First-principles data

ferroelectric Pca2_1 Hf$_{0.5}$Zr$_{0.5}$O$_2$(111) film sandwiched between Ru(0001) electrodes under short-circuit conditions, 6 cation planes thick, ordered alloy, hcp Ru strained to fit the film, abrupt single-domain model, polarization counted from cubic fluorite, polarized from bottom to top, with one added O atom in the top electrode, one per 45 Å², neutral cell; LDA on r2SCAN+rVV10 geometries (remark: not checked against measurements); formation energy of the added O (relative to O2 at 0 K, uncorrected) -0.39 eV